Computed values

Compound & Symmetry & Case & Functional & Remark & Highest-frequency Γ mode without LO–TO splitting [cm^-1] \\
\hline
ε-Ag3Sn & Pmmn & +0.75% uniaxial strain along [010] & r²SCAN & without LO-TO splitting & 153 \\
Li-Ti-Pd-Al compound LiTiPdAl & #216 & - & GGA-PBEsol & without LO-TO splitting & 444 \\
InScRb$_2$I$_4$Br$_2$ & #2 & - & r²SCAN & without LO-TO splitting & 238 \\
lanthanum gallium selenide (La$_2$GaSe) & #166 & - & GGA-PBEsol & without LO-TO splitting & 171 \\
Al$_3$BN$_2$As$_2$ & #156 & using the Al$_3$BN$_2$P$_2$ cell parameters & HSE & without LO-TO splitting & 950 \\
NbMoNiAl & F-43m & - & PET-OMat-S (machine-learned potential) & without LO-TO splitting & 287 \\
Pb2AlNbO6 & I4/m & - & r²SCAN & without LO-TO splitting & 815 \\
Rb2AgZrOF5 & I4mm & on the lattice of Rb2NaZrOF5 & GGA-PBEsol & without LO-TO splitting & 781 \\
Ba-Sr-Bi compound BaSr$_2$Bi$_2$ & #164 & - & GGA-PBEsol & without LO-TO splitting & 118 \\
RbAgSi2 & P4/mmm & - & AM05 & without LO-TO splitting & 680 \\
ordered CdS$_{0.5}$Se$_{0.25}$Te$_{0.25}$ & #121 & - & r²SCAN & without LO-TO splitting & 264 \\
In$_2$STe$_2$ & #44 & - & GGA-PBEsol & without LO-TO splitting & 320 \\
Rb2AuH5 & I4mm & - & r²SCAN & without LO-TO splitting & 2077 \\
WCs$_2$OCl$_5$ & #107 & - & GGA-PBEsol & without LO-TO splitting & 949 \\
Cd-Ir-Sn compound CdIr$_2$Sn$_2$ & #164 & - & GGA-PBEsol & without LO-TO splitting & 193 \\
Ba-Mg-Zn-Ga compound BaMgZnGa$_2$ & #119 & ε_[110] = +1%, uniaxial & GGA-PBEsol & without LO-TO splitting & 234 \\